First-principles data

Formula; System; Functional; Remark; Result
reaction Me-amd* + O* → CH3NC(CH2)NCH3* + OH* on Ru(10-11); Me-amd: N,N'-dimethylacetamidinate; RPBE//rev-vdW-DF2; not checked against measurements; reaction energy (each species adsorbed separately) 0.63 eV
ZrO2 (polar orthorhombic Pca2₁) doped with Gd on 6.25% of the cation sublattice and charge-balanced by vacancies on 1.56% of O sites; (001) film, +1% biaxial strain, Zr30Gd2O63 SQS cell, single domain, axis 1 = long axis, axis 3 ∥ P (fluorite reference); LDA; not checked against measurements; "elastic constant C44 74 GPa; elastic constant C55 75 GPa; elastic constant C66 106 GPa"